Within SCAN, H8Se3Sr8Te (C2/m, #12) (remark: doubtful: it includes the strain energy of another functional's geometry) is found to have a formation energy per atom of -1.26 eV/atom.
A (10-11) film of Fe3AlGe (about 8 Å thick (on the ordered crystal's own axes), with Zn for the outermost Al) was studied in PBEsol, where its E_vac − E_F equals 4.35 eV.
A neutral Li interstitial (Li_i) in InN2Sc (C2/c, #15) (32-atom host supercell, chemical potentials taken from the elemental phases) was studied in HSE06 (remark: doubtful: it includes the strain energy of another functional's geometry), where its formation energy equals 3.51 eV.
La5NS4 (R-3m, #166) was studied in r2SCAN+D3(BJ), where its calculated band gap equals 0.00 eV.
Within HSEsol, a Ti substitutional on vanadium (Ti_V) in RhRuVZn (F-43m, #216) (site fraction 1/8) is found to have an electronic DOS in a window of about ±0.4 eV centered on the Fermi energy of 0.120 states/eV per atom.
AsFe2PSe2 (P2_1, #4) was studied in HSE06, where its calculated density equals 7.041 g/cm³, its mean distance to the closest neighbouring atom equals 2.295 Å, its a-axis lattice constant equals 5.749 Å, its lattice parameter b equals 5.765 Å, its c lattice constant equals 5.804 Å and its lattice angle β of the conventional cell equals 113.0 degrees.
Within PBEsol, a (001)-oriented surface of Pd4Pt5 (Immm, #71) (d_slab = 5.8 Å) is found to have a surface energy γ of 2.17 J/m2.
K2LaN4Re (I-4, #82) was studied in PET-OMat-S (machine-learned potential) (remark: doubtful: it relaxed to a cell whose proportions differ from the given one's by over 8%; without LO-TO splitting), where its top zone-centre optical mode equals 943 cm^-1.